- MgVO₃ in Pnma, (120) slab: r2SCAN+U adsorption energy for H₂O bound to a cationic metal or metalloid centre -0.88 eV, adsorption energy for CO bound to a cationic metal or metalloid centre -0.36 eV, relative energy of adsorption ΔE_ad(CO) − ΔE_ad(H₂O) at a surface metal or metalloid ion 0.52 eV
- La₂MgTiO₆ in P2₁/c, (010) slab: r2SCAN (remark: with the H2O split) adsorption energy for H₂O bound to a cationic metal or metalloid centre -2.00 eV
- Rb₂Tl₂PbO₆ in C2/m, (131) slab: r2SCAN adsorption energy for H₂O bound to a cationic metal or metalloid centre -0.80 eV, adsorption energy for CO bound to a cationic metal or metalloid centre -0.18 eV, relative energy of adsorption ΔE_ad(CO) − ΔE_ad(H₂O) at a surface metal or metalloid ion 0.63 eV
- La2Mo2O7 in Pnnm, (010) surface: r2SCAN+U (remark: with the H2O split) adsorption energy for H₂O bound to a cationic metal or metalloid centre -1.13 eV, relative energy of adsorption ΔE_ad(H₂O) − ΔE_ad(NH₃) at a surface metal or metalloid ion -0.26 eV